Calculated properties

We ran SevenNet-l3i5 (machine-learned potential) on Ca2ZrHfO6 (calcium zirconium hafnium oxide) (P4/mmm, no. 123) and found that its B0 is 163 GPa.